DFT results

Q: What does r²SCAN give for GdOsIr [Imma]?
A: The K0 is 210 GPa.

Q: What does r²SCAN give for Ac2Ni2Sn intermetallic [Immm, no. 71]?
A: The net spin moment is 0.00 μB/atom.